r2SCAN+rVV10 run on SrAg2GeSe4 [I222] finished: barycentre of the filled part of the Se 4p band referenced to the valence band edge E_v = -3.84 eV
DFT (r2SCAN) run on Ac2AuIrO8 [P-1] finished: effective mass of electrons = 2.10 m₀
DFT (r2SCAN) run on rhombohedral Ag₄LaMg₃ [R-3m, rhombohedral] finished: mean La Bader volume = 24.8 Å³, mean Mg Bader volume = 7.3 Å³, mean Ag Bader volume = 31.2 Å³
DFT (r2SCAN) run on tetragonal NiPtTa₄ [P4/mcc, tetragonal] finished: Im ε_inter at ħω = 3 eV = 17, Im ε_inter at ħω = 5 eV = 12
DFT (r2SCAN) run on rhombohedral AgAl₂Sr [R3m, rhombohedral] finished: absorption cross section per unit volume of a small sphere in water from 400 to 700 nm = 20 μm²/μm³, absorption cross section per unit volume of a small sphere in water from 700 to 1350 nm = 7.7 μm²/μm³
r2SCAN+U run on triclinic F₁₂Rb₅Ti₂ [P1, triclinic] finished: distance between the nearest titanium and fluorine atoms = 1.86 Å, distance between the nearest rubidium and fluorine atoms = 2.67 Å
r2SCAN+U run on elpasolite F₆FeKRb₂ finished: effective mass of electrons = 44.00 m₀
DFT (r2SCAN) run on orthorhombic FeNi₁₂Rh₅ [Cmmm, orthorhombic] finished: plasma energy ħω_p = 4.79 eV, root-mean-square Fermi velocity = 3.41 ×10⁵ m/s, electrical resistivity times electron MFP = 9.59 ×10⁻¹⁶ Ω m², lowest plasma frequency ω_p = 4.51 eV, maximum plasma frequency = 5.03 eV, ρ_0λ along the best axis = 8.74 ×10⁻¹⁶ Ω m²